| Formula | Space group | System | Functional | Remark | Result |
|---|---|---|---|---|---|
| Zr₅Ga₂C₃ | R3̄m | gallium interstitial | r2SCAN meta-GGA | - | relaxation volume of one Ga interstitial 6.6 Å^3; total magnetic moment of the cell with one extra Ga atom relative to the pristine cell 0.00 μ_B |
| Zn2TeS | Cm | - | r2SCAN meta-GGA | - | formation energy from the elements -0.72 eV/atom |
| HfMn₃ | P3m1 | - | DFT (PBEsol) | - | ρ_calc 11.00 g/cm³; decomposition energy ΔEd (compound minus competing phases) 43 meV per atom; electronic density of states at the Fermi level N(EF) 1.32 per eV per atom |
| LaSbOSe₂ | P4/nmm | - | optB86b-vdW | - | formation energy from the elements -1.76 eV/atom |
| SrBi₂O₆ | P3̄1m | (0001)-oriented surface | r2SCAN meta-GGA | perhaps lowered by a distortion | specific surface energy 1.48 J/m2 |
| Sn₃O₄ | P2₁/c | substitutional tantalum impurity at the tin site | a hydrogen-like model (on r2SCAN+rVV10's band mass) | a hydrogen-like estimate | donor level below the CBM 0.06 eV; distance of the deepest charge transition level from the closer band edge 0.06 eV |
| MgCd₃Te₄ | P4̄3m | - | r2SCAN with spin-orbit coupling | - | electronic band gap Eg at the r²SCAN+SOC level 1.46 eV |
| Mg₂HgZnTe₄ | I4̄2m | - | r2SCAN meta-GGA | - | formation energy from the elements -0.71 eV/atom |